r2SCAN gives C5Si4Ti in I-4 an electron effective mass m* of 0.93 m_0.